Computed values

r²SCAN gives In diffusion along the Cu(111)/β-Si3N4(0001) coincidence interface (near-coincidence 9:1 cell, rotated through 0°, Si3N4 layer under -0.3% and -0.3% in-plane strain) (remark: this method missed its lab check; an idealized interface) an energy of substitutional In above the most favourable In configuration there of 0.00 eV, an excess energy of the In_Cu–V_Cu defect complex over the most favorable In state there of 0.22 eV and an energy of the In interstitial/interstitialcy relative to the lowest-energy In configuration there of 0.60 eV.